First-principles data

Q: What does LDA give for a neutral Zn-on-S antisite (Zn_S) (next to 1 Mg and 3 Zn) in MgCdZn6S8 (P-42m, tetragonal) (32-atom cell, from the pure elements) (remark: doubtful: it includes the strain energy of another functional's geometry)?
A: The E_form is 4.9 eV.

Q: What does r²SCAN+rVV10 give for Sc2Zr2Fe2SiGe3 (Cm, monoclinic)?
A: The V/N is 16 Å³ per atom.

Task: estimate the r²SCAN result for Ba2AuP (R-3m).
Answer: E_form -1.1 eV atom⁻¹

Q: What does GGA-PBEsol give for Zr2Ir2Cu2AlGa (P-4m2, tetragonal)?
A: The V/N is 15 Å³ per atom.

Task: estimate the HISS+SOC result for SnHg3S4 (P-43m, cubic).
Answer: V/N 27 Å³ per atom

Q: What does GGA-PBEsol give for the MgPb2Se3 (10-10) surface (P-3m1, trigonal) (10.8 Å film)?
A: The E_vac − E_VBM is 4.5 eV.

Task: estimate the GGA-PBEsol result for Ba3Sr3SnGeO2 (R-3m, rhombohedral).
Answer: incompressibility 45 GPa

Task: estimate the PET-MAD-S 1.6 (machine-learned potential) result for a neutral Ge interstitial in Hf3Ge (P1) (32-atom cell, Ge-rich).
Answer: E_form 1.3 eV

Task: estimate the GGA-PBEsol result for Mg5NbO6 (C2/m, monoclinic).
Answer: V/N 10 Å³ per atom

Task: estimate the r²SCAN result for the YZr3C2S2 (11-20) surface (P3m1, trigonal) (5.2 Å film).
Answer: D(E) averaged from about 0.2 eV below to about 0.2 eV above E_F 0.543 states/eV per atom

Task: estimate the GGA-PBEsol result for Cd-site In (In_Cd) (next to 1 S and 3 Te) in CdZn3S3Te (P3m1, trigonal) (1 in 6).
Answer: energy of substitution 0.9 eV

Task: estimate the r²SCAN result for Ca-site Au (Au_Ca) in post-titanite CaGe2O5 (1 in 4).
Answer: net spin magnetization integrated over the cell 1 μ_B and largest on-site spin moment 0.544 μ_B